{"formula": "hexagonal Zr", "sg": "P63/mmc", "case": "substitutional Li dopant", "xc": "r2SCAN", "magnetic moment on the Li atom [μB]": 0, "defect relaxation volume [Å^3]": -6.1, "nearest Li–Zr separation [Å]": 3.16}